First-principles data

- Zr2Ti2NbN5 (C2/m), (100) surface, 13.4 Å film: DFT-PBEsol vacuum work function 3.7 eV
- ThCr2Si2-type BaPd2As2 (I4/mmm, No. 139), (100) slab, d_slab = 8.9 Å: DFT-PBEsol vacuum work function 3.8 eV
- orthorhombic Sc2Pt (Pnma, No. 62), (001) slab, d_slab = 4.1 Å: DFT-PBE vacuum work function 2.8 eV
- IrCo2Al (Immm), (010) surface, 6.1 Å film: DFT-PBE vacuum work function 4.9 eV
- alpha-WB (I41/amd), (110) surface, 6.6 Å film: r²SCAN+SOC vacuum work function 4.6 eV
- orthorhombic Ti2HfCN2 (Imm2, No. 44), (010) slab, d_slab = 4.3 Å: DFT-PBE vacuum work function 2.7 eV
- 4H(b)-tantalum(IV) selenide, free-standing 2D crystal, 2-layer: PBE+D3(BJ) (remark: doubtful) vacuum work function 5.4 eV
- alpha-nickel sulphide, (11-20) slab, d_slab = 6.8 Å: DFT-PBE vacuum work function 5.0 eV
- LiAl (lithium aluminide), slab model of the (110) surface, around 11 angstroms thick, outermost lithium swapped out for zinc: DFT-PBE vacuum work function 4.2 eV
- HfNbS4 (P2/m), sheet, 2 layers: RPBE vacuum work function 5.4 eV
- hexagonal WAs (P6_3mc, No. 186), (10-10) slab, d_slab = 5.2 Å: r²SCAN+rVV10 vacuum work function 4.9 eV
- NiCu6 (C2/m), (100) surface, 12.6 Å film: DFT-PBEsol vacuum work function 4.7 eV